According to r²SCAN, H|Si2Ge1|H at +0.5% strain with 4×10¹² electrons per cm² has a Stark-induced change in the band gap of -98 meV, a gate electrode voltage of 1.20 V and a capacitive equivalent oxide thickness (CET) of 1.84 nm.